Calculations on Ti2V4Pd3 (Fmm2) with DFT-PBEsol yield an average volume per atom of 14 Å3/atom.
With DFT-HSE06, we obtain for monoclinic Cu3InP2O8 (C2/m) a volumetric mass density of 5.068 g cm⁻³, an average nearest-neighbor distance of 1.666 Å, a lattice parameter a of 8.360 Å, a lattice constant b of 5.590 Å, a length of lattice vector c of 6.978 Å and a ∠(a, c) of the conventional cell of 95.39 deg.
With SevenNet-l3i5 (machine-learned potential), we obtain for a neutral Al_Ni center in hexagonal Ni-Al compound Ni3Al (P6_3/mmc) (24-atom cell, Ni-rich) a ΔE_f of 1.0 eV.
Calculations on a Zn_Al center (site 7 of 7) in tetragonal Ti-Al compound Ti5Al11 (P4mm) (1 in 22) with DFT-HSE06 yield an electronic DOS in a window of about ±0.4 eV centered on the Fermi energy of 0.322 states/eV per atom.
Calculations on the (10-10) surface plane of hexagonal Mn6Ge2P (P-62m) (16.4 Å film) with DFT-r2SCAN yield a work function Φ of 4.3 eV.
With DFT-PBEsol, we obtain for a neutral V_Ca center in rhombohedral Ca-Ru-Pd-Ga compound CaRuPd2Ga4 (R-3m) (32-atom cell, from the pure elements) a ΔE_f of 3.0 eV.
With r²SCAN+D3(BJ)-ATM+SOC, we obtain for the (010) surface plane of monoclinic La6GeTe3S2 (C2/m) (6.4 Å film) an electronic DOS in a window of about ±0.2 eV centered on the Fermi energy of 0.461 states/eV per atom.
With DFT-r2SCAN, we obtain for monoclinic Ba2CaB2Se6 (C2/m) a directionally averaged hole effective mass (harmonic mean) of 0.595 m₀.
With DFT-r2SCAN, we obtain for the (100) surface plane of tetragonal lanthanum iron silicide LaFeSi3 (I4mm) (8.3 Å film) an average nearest-neighbor distance of 2.423 Å, a height difference between the highest and lowest nuclei in the film of 6.234 Å and a smallest interatomic separation of 2.218 Å.
Calculations on the (010) surface of LaScC (Pmmn) (9.2 Å film) with DFT-r2SCAN yield an electronic DOS in a window of about ±0.2 eV centered on the Fermi energy of 0.808 states/eV per atom.
Calculations on cubic Zr-V-W compound ZrV4W (F-43m) with vdW-DF yield an electronic DOS in a window of about ±0.4 eV centered on the Fermi energy of 1.293 states/eV per atom.
With SG4, we obtain for an atomically thin sheet of triclinic NbS2F2 (P-1) (2 layers) a conduction band minimum below the vacuum level of 3.6 eV.